Q: What does DFT-HSE06 give for YFeBC in #129?
A: The calculated band gap is 0.00 eV.